Computed values

According to r2SCAN+rVV10, a nanosheet of tetragonal MnCoSe2 (P-4m2, tetragonal) (3 ML) (remark: doubtful) has a vacuum work function of 5.08 eV.
At the HSE06 hybrid DFT level, triclinic HfZr3Nb (P-1, triclinic) shows a calculated E_gap of 0.00 eV.
At the r2SCAN+D3(BJ) level, the (11-20) facet of trigonal BaIrSbO6 (P312, trigonal) (8.0 Å thick) (remark: doubtful: it includes the strain energy of another functional's geometry) shows a surface energy of 1.10 J/m².
According to GGA-PBEsol, the (001) facet of orthorhombic MgCd2S3 (Immm, orthorhombic) (11.3 Å thick) has a calculated E_gap of 0.47 eV.